Q: What does PBEsol give for MgSn2S3 in I4/mmm (remark: without LO-TO splitting)?
A: The highest zone-center phonon frequency is 320 cm⁻¹.

Q: What does MACE-MPA-0 (machine-learned potential) give for Na2GaAlO4 in I-4, #82?
A: The bulk modulus is 74 GPa.

Q: What does r2SCAN give for TiN2O6F2 in P-3 (remark: doubtful: it includes the strain energy of another functional's geometry)?
A: The formation energy is -0.9 eV per atom.

Task: estimate the LDA result for Sc2GaAlN4 in C2/m, #12.
Answer: hole mass (harmonic mean over directions) 0.568 m_e